At the ωB97M-V//ωB97X-D3(BJ) level, the vapor-phase conversion of WOF₄ and Al(CH₃)₃ into WO(CH₃)F₃ and Al(CH₃)₂F by exchange of ligands shows an Eckart-barrier tunneling enhancement factor at the highest saddle point at 100 °C of 1, an Eckart-barrier tunneling enhancement factor at the highest saddle point at 200 °C of 1, an Eckart-barrier tunneling enhancement factor at the highest saddle point at 300 °C of 1 and an Eckart-barrier tunneling enhancement factor at the highest saddle point at 400 °C of 1.